Simulation summary

formula & space group & theory & calculated bandgap energy [eV] & measured \\
\hline
monoclinic Cu$_3$Ga$_2$IrO$_6$ & C2/m & HSE06 & 2.32 & - \\
PaIrSi & F-43m & HSE06 & 0.76 & - \\
trigonal Sc$_4$N$_3$H$_3$ & P$\bar{3}$m1 & HSE06 & 1.04 & - \\
garnet-type Cd$_3$Sc$_2$Ge$_3$O$_{12}$ & - & HSE06 & 4.18 & - \\
hexagonal LiCaAs & P$\bar{6}$2m & HSE06 & 1.97 & - \\
monoclinic LiSn$_2$O$_3$(OH)$_3$ & Cm & r2SCAN+rVV10 & 3.59 & - \\
hexagonal Mg$_2$InN & P6$_3$/mmc & HSE06 & 0.00 & - \\
monoclinic Co$_{47}$BeSi$_{23}$B & Pm & r2SCAN & 0.00 & - \\
3R-WS$_2$ & - & HSE06 & 1.52 & optical gap = 2.07 eV (3R) \\
orthorhombic SiC & Pbam & r2SCAN+rVV10 & 2.64 & SiC (α, P63mc): band gap = 3.03 eV \\
tetragonal Ca$_3$EuCl$_4$F$_4$ & P4mm & HSE06 & 3.23 & - \\
monoclinic Sr$_3$MoO$_6$ & P2$_1$/c & HSE06 & 3.70 & - \\
trigonal Mg$_3$HfSn$_4$I$_{18}$ & P3 & HSE06 & 2.27 & - \\
cubic Hf(SeO$_3$)$_2$ & Pa$\bar{3}$ & HSE06 & 5.97 & - \\
stannite Cu2ZnSiTe4 & I-42m & HSE06 & 1.12 & band gap = 1.47 eV (stannite, 300 K, direct) \\
cubic SiO$_2$ & Im$\bar{3}$m & HSE06 & 7.24 & SiO2 (phase not stated): band gap = 9.0 eV (indirect) \\